DFT results

Q: What does r²SCAN give for agmantinite (Ag2MnSnS4)?
A: The isochoric specific heat at 298 K is 0.357 J/(g K).